First-principles data

| crystal | space group | case | theory | remark | result |
|---|---|---|---|---|---|
| (001)-oriented SrRuO3/P4mm-BaTiO3/SrRuO3 heterostructure with RuO2-terminated electrodes under short-circuit boundary conditions | - | 17 cation planes thick, ending in BaO, cubic perovskite SrRuO3 strained to fit the film, abrupt single-domain model, with Sr in place of all the outermost cations at its top interface, at the bottom electrode | spin-polarized r²SCAN+rVV10 on geometries relaxed without spin | the same calculation in r2SCAN+rVV10 missed its lab check; sensitive to spin; includes any change in the interface's bonding | change in the electron barrier on polarization switching (pointing away from the electrode minus toward it) 0.67 eV |
| monoclinic HfO2 | - | B_i, charge +3, C1 symmetry, local vibrational mode: the 2nd highest of 3 | r2SCAN | the structure may be metastable in r2SCAN | share of the mode's kinetic energy (on the defect's B) 0.79; share of the mode's kinetic energy (on an O 1.46 Å from the defect's B) 0.09; share of the mode's kinetic energy (on an O 1.43 Å from the defect's B) 0.06 |
| TiBr4 + BCl3 → TiBr3Cl + BBrCl2 ligand-exchange transition state in the gas phase | - | step 2 of 2 along the singlet reaction coordinate | ωB97X-D3(BJ) | - | Ti-Br distance (bond that the reaction breaks) 2.81 Å; Ti-Br Mayer bond order (bond that the reaction breaks) 0.40; B-Cl distance (bond that the reaction breaks) 2.36 Å; B-Cl Mayer bond order (bond that the reaction breaks) 0.38; Ti-Cl distance (bond that the reaction forms) 2.28 Å; Ti-Cl Mayer bond order (bond that the reaction forms) 0.90 |
| Rh | Fm-3m, #225 | O_i | PBEsol + defect scattering theory | - | residual resistivity in the dilute limit 3.51 μΩ cm per at.% |
| iron-doped Hf0.5Zr0.5O2 in the polar Pca2_1 phase, Fe on 12.5% of cation sites with compensating V_O on 3.12% of O sites | - | cell and ions relaxed to zero stress, single Hf14Zr14Fe4O62 SQS cell | r²SCAN+rVV10 | - | volume per cation site 33.31 Å³; mean polar displacement of the anions from their fluorite sites 0.257 Å; net spin moment of the cell (from a start with parallel spins) 20 μB |
| ZrSi2 | Cmcm | randomly placed Si vacancies, 2.9 per 100 lattice sites, or 4% of the Si sites, atoms at rest, averaged over directions | r²SCAN + Kubo-Greenwood on PBEsol geometries | not checked against measurements | residual resistivity 146 μΩ cm; residual resistivity per defect concentration 50 μΩ cm per % of sites |
| amorphous InGaZnO4 | - | O atom (bonded to 1 Ga and 3 Zn; 3.29 Å from the defect) at interstitial H (charge -1; as H on metal; nearest metals Zn at 1.7 Å, In at 1.9 Å, Zn at 2.7 Å, In at 2.9 Å and Ga at 3.3 Å) | HSE06 on r²SCAN geometries | such values missed their lab check; a learned potential made the glass; usually not the lowest form at this charge; includes a lasting rearrangement of the glass | quadrupole coupling C_Q of ¹⁷O -3.61 MHz |
| dissociation of adsorbed CH3O into adsorbed HCHO and H on Ru(10-11) | - | - | optB88-vdW//rev-vdW-DF2 | the same calculation in rev-vdW-DF2 missed its lab check | activation barrier from the adsorbed reactant 0.81 eV |